Simulation summary

Task: estimate the r²SCAN result for triclinic phosphorus oxynitride (P1).
Answer: density 2.71 g/cm³ and cohesive energy 4.95 eV/atom